{"formula": "hafnium-doped GeO2 in the rutile (P42/mnm) structure (Hf on 2.08% of Ge sites, 7.5×10²⁰ Hf atoms per cm³)", "case": "periodically doped with neutral impurities, r2SCAN cell parameters from before doping, excluding SOC", "xc": "DFT (r2SCAN)", "remark": "not checked against measurements", "cell volume times rms matrix element of the dopant potential between conduction states separated by 0.62 Å⁻¹ and lying 1.07 eV from the band edge [eV Å³]": 16}
{"formula": "In2O3 (cubic, Ia-3) with a substitutional Mo content of 9.5×10²⁰/cm³ (3.12% of In lattice sites)", "case": "r2SCAN cell dimensions of the dopant-free crystal, periodic neutral dopants on 6-coordinate sites with O ligands, local point group -3, spin-orbit effects excluded", "xc": "HSE06 on r2SCAN geometries", "remark": "not checked against measurements; another form is close in energy, and other methods may prefer it", "cell volume times rms matrix element of the dopant potential between conduction states separated by 0.62 Å⁻¹ and lying 1.21 eV from the band edge [eV Å³]": 64}
{"formula": "heavily bromine-doped ZnSe (F-43m, 1.4×10²¹ dopant atoms/cm³ on 6.25% of the selenium sites)", "case": "periodically doped with neutral impurities, r2SCAN cell parameters from before doping, excluding SOC", "xc": "TASK on r2SCAN geometries", "remark": "not checked against measurements", "cell volume times rms matrix element of the dopant potential between conduction states separated by 1.11 Å⁻¹ and lying 1.25 eV from the band edge [eV Å³]": 20}
{"formula": "cubic SrTiO3 (Pm-3m) with Ge on 3.7% of the Ti sites (6.2×10²⁰ cm⁻³)", "case": "periodic array of neutral dopants, at the undoped r2SCAN lattice, no spin-orbit coupling", "xc": "LAK on r2SCAN geometries", "remark": "not checked against measurements", "cell volume times rms matrix element of the dopant potential between conduction states separated by 0.54 Å⁻¹ and lying 0.04 eV from the band edge [eV Å³]": 42}